Within rev-vdW-DF2, Pt5PdS12 (C2/m) is found to have an average volume per atom of 19 Å3/atom.
A neutral V_In center (site 2 of 4) in monoclinic GaIn2As3 (No. 6) (vs. pure elements, 24 atoms/cell) was studied in MACE-MPA-0 (machine-learned potential), where its defect formation energy equals 2.2 eV.
A two-dimensional crystal of monoclinic ordered SnMoS2.5Se1.5 (No. 8) (layer number N = 1) was studied in TM (remark: doubtful), where its CBM depth below vacuum equals 5.0 eV.
Within r²SCAN, hexagonal Fe6UGe6 (No. 191) is found to have a D(E) averaged from about 0.4 eV below to about 0.4 eV above EF of 0.726 states/eV per atom, a spin polarisation of the electronic states near the Fermi level of 2.58 % and a highest spin moment of any atom of 2.552 Bohr magnetons.
Within r²SCAN, a neutral Ca vacancy in Ca2CrPO7 (Cm) (33-atom cell) (remark: doubtful: differences from other cells or methods may come from unequal k-meshes, smearings or other settings) is found to have a highest spin moment of any atom of 0.478 Bohr magnetons.
Within r²SCAN, the triclinic SnPdAg2F8(110) surface (No. 2) (7.5 Å thick film) is found to have a specific surface energy of 0.1 J m-2.
Within PBEsol, IrRuRh3Pt2 (Cm) is found to have an aggregate compressional wave velocity VP of 5.683 km s⁻¹, an isotropic aggregate VS of 3.199 km s⁻¹ and a Debye temperature ΘD from the average sound velocity of 440.1 K.
Within HSE12s, the rhombohedral AlZnAsSe(11-20) surface (No. 160) (6.0 Å thick film) (remark: doubtful: it includes the strain energy of another functional's geometry) is found to have a specific surface energy of 0.7 J m-2.
Ru substituting for W in WO3 (Pbcn) (1 in 8) was studied in PBEsol (remark: doubtful: the moment doesn't fit the electron count, so bands are partly filled on this k-mesh), where its computed HOMO-LUMO gap equals 0.000 eV.
A Zr_Ta center in monoclinic ordered Ta0.5Nb0.5NiAl2 (No. 8) (1 out of 4) was studied in HSE06, where its substitution energy E_sub equals -1.3 eV.
Within PET-OMat-S (machine-learned potential), the (11-20) surface of K2Hg2AsSb (P3m1) (9.3 Å film) is found to have a specific surface energy of 0.2 J m-2.
Within TASK, a Br_O center (site 4 of 5) in alpha-strontium metasilicate (No. 15) (1 out of 18) is found to have a total magnetization of the cell of 0.995 Bohr magnetons and a highest spin moment of any atom of 0.302 Bohr magnetons.
Within r2SCAN+rVV10, the rhombohedral Ni8Ta5(10-11) surface (No. 166) (12.2 Å thick film) is found to have a D(E) averaged from about 0.2 eV below to about 0.2 eV above EF of 0.884 states/eV per atom.
tetragonal W4Ti (No. 87) was studied in MACE-MPA-0 (machine-learned potential), where its formation energy equals -0.1 eV per atom.
An In_Au center in hexagonal BiAuLa (No. 194) (1 out of 12) was studied in HSE06, where its computed HOMO-LUMO gap equals 0.000 eV.
Within r²SCAN, C substituting for Ge (site 4 of 4) in SnGe2Te3 (Cm) (1 in 12) is found to have a substitution energy E_sub of 4.1 eV.